Computed values

Calculations on a surface N atom (bonded to 2 Si, and to Al of the adsorbate; 0.3 Å below the adsorbate-free surface's top heavy atom) beside intact adsorbed AlMe2Cl on bare (0001) face of beta-Si3N4 (surface coverage 0.67 nm⁻²) with PBEsol ΔSCF on r²SCAN+rVV10 geometries (remark: its lab check passed, but had no case like this; the surface is metastable, as it has a lower form; at best metastable, as a reacted form is lower) yield a N 1s core ionization energy (relative to the vacuum level of the surface with no adsorbate, calibrated using one experimental peak) of 403.16 eV and a ΔBE(N 1s) vs. the substrate peak of 0.35 eV.
Calculations on an N atom (in H2MgN; bonded to 2 H and Mg) of the adsorbed product of the step O-Mg(C5H5)* + NH3 → O-Mg(NH2)* + CpH (earlier: MgCp2 binds at O-H and loses Cp as CpH) on (101) surface of α-cristobalite SiO2 with a single-silanol density of 4.9 nm⁻² (surface coverage 0.61 nm⁻²) with r²SCAN ΔSCF on r²SCAN+rVV10 geometries (remark: its lab check passed, but had no case like this; the product may have lower forms) yield a N 1s core ionization energy (relative to the vacuum level of the surface with no adsorbate, calibrated using one experimental peak) of 402.34 eV.